First-principles data

According to r2SCAN+D3(BJ), a neutral Se vacancy (site 1 of 3) in Bi4Se3Te3 [Cm] (30-atom cell, from the pure elements) has a defect formation enthalpy ΔHf of 2.35 eV.

At the DFT (PBE) level, a neutral Mg-on-Zr antisite (Mg_Zr) in tetragonal ZrCu2MgC2 [P4/mmm] (24-site supercell, all Δμ = 0 relative to the elemental phases) shows a defect formation enthalpy ΔHf of 2.28 eV.

At the PET-MAD-S 1.6 (machine-learned potential) level, a neutral Ag-on-As antisite in SrAg4AsSb [R3m] (28-atom cell, from the pure elements) shows a defect formation enthalpy ΔHf of 1.23 eV.

At the DFT-LDA level, a (110)-oriented tetragonal Al2AgCo surface [P4/mmm] (8.1 Å slab) shows an electron work function of 4.96 eV.

According to r2SCAN meta-GGA, MgZnO2 [P3m1] has a lattice constant a of 3.260 angstrom and a lattice constant c of 20.53 angstrom.

According to DFT (PBE), monoclinic ordered In2S2.5Se0.5 [C2] has an E_form of -0.50 eV per atom.

At the DFT-LDA level, Co on the Ni site (Co_Ni) in trigonal Al3CuNi [P3m1] (25% Co doping) shows a density of electronic states g(E) within roughly 0.4 eV on either side of the Fermi level of 0.226 states/eV per atom.

According to HSE06@PBE, orthorhombic Ag2Na4SbAs [Amm2] has a computed band gap of 1.13 eV.

According to DFT (PBE), a (10-10)-oriented hexagonal close-packed Tc surface (11.8 Å slab) has an electron work function of 4.53 eV. In the lab, Tc (P63/mmc) shows a work function of 4.88 eV (polycrystal).

At the DFT (PBE) level, orthorhombic PtTiSi2 [Pmn21] shows an atomic volume of 14.6 Å^3/atom.

According to DFT (PBEsol), a neutral Ge vacancy (5-fold site) in CaBe2Ge2 [P4/nmm] (30-atom cell) has an average outward displacement of the defect's nearest neighbors of 0.088 angstrom and a maximum displacement of a host atom from its unrelaxed position of 0.091 angstrom.

At the DFT (PBE) level, a (100)-oriented monoclinic Pb3S2Se surface [C2/m] (19.3 Å slab) shows an E_surf of 0.32 J/m^2.

According to DFT (PBEsol), a (100)-oriented tetragonal ordered Si0.5Ge0.5C surface [P-4m2] (film thickness: 4.7 Å, termination: H) has an electron affinity χ of 2.32 eV.

According to DFT (PBE), trigonal GeSb4Te4 [P-3m1] has a lattice constant a of 4.330 angstrom and a lattice constant c of 17.58 angstrom.

According to PET-OMat-S (machine-learned potential), tetragonal Al4SbAs2P [P-42m] has a bulk modulus B0 of 64 GPa.

According to DFT (PBE), orthorhombic In2PtSr [Cmcm] has a computed band gap of 0.00 eV.